[LAK on r²SCAN geometries] a-In-Zn-O (cation ratio In:Zn = 1:1), O atom (bonded to 2 In and 2 Zn; 2.84 Å from the defect) at an O vacancy holding two H (charge +2; as one H on metal and a hydroxyl; the missing O was bonded to 2 In and 1 Zn; nearest metals Zn at 1.9 Å, In at 2.0 Å, In at 2.3 Å, In at 3.2 Å and In at 3.4 Å) (remark: such values missed their lab check; a learned potential made the glass; the sign means little, as η is near 1): quadrupole coupling C_Q of ¹⁷O = 1.57 MHz